Simulation summary

(101) face of alpha-cristobalite SiO2 carrying 4.9 hydroxyls per square nanometre as single silanols, N atom (in C3H10NOSi; bonded to 2 C and Si; accepting an H bond from O) of the adsorbed product of the step O-SiMe2(NMe2)* + H2O → O-SiMe(NMe2)(OH)* + CH4 (earlier: SiMe2(NMe2)2 binds at O-H and loses NMe2 as HNMe2), coverage 0.61 per nm² by r²SCAN ΔSCF on r²SCAN+rVV10 geometries (remark: not checked against measurements; the product may have lower forms) -> N 1s core-level shift with respect to N bound to 2 C and Si in gaseous bis(dimethylamino)dimethylsilane 0.60 eV, initial-state term of the nitrogen 1s core-level shift (CLS), taking nitrogen bonded to 2 C and Si in an isolated (CH₃)₂Si[N(CH₃)₂]₂ molecule as zero 1.20 eV, final-state contribution to the N 1s binding-energy shift relative to N bonded to 2 C and Si in gas-phase SiMe2(NMe2)2 -0.60 eV